Simulation summary

r2SCAN+rVV10 run on clean TiN(100), reaction iPrOH → OiPr* + H* (by O-H scission, with the H going to the surface's N; iPrOH = isopropanol), 1.16 nm² cell finished: QTAIM charge of the reacting Ti atom at the transition state = 1.94 e, QTAIM charge of the reacting N atom at the transition state = -1.78 e, QTAIM charge of the reacting O atom at the transition state = -1.20 e, QTAIM charge of the reacting H atom at the transition state = 0.52 e
r2SCAN+rVV10 run on a-TiO2 (4.1 OH/nm²), reaction MoCl5 → MoCl4* + Cl* (with one of the surface's O pulled off it and onto the Mo), 1.46 nm² cell (remark: one patch of a glass that a learned potential made; other bonds change too) finished: QTAIM charge of the reacting Ti atom at the transition state = 2.29 e, QTAIM charge of the reacting O atom at the transition state = -0.94 e, QTAIM charge of the reacting Mo atom at the transition state = 2.21 e, QTAIM charge of the reacting Cl atom at the transition state = -0.63 e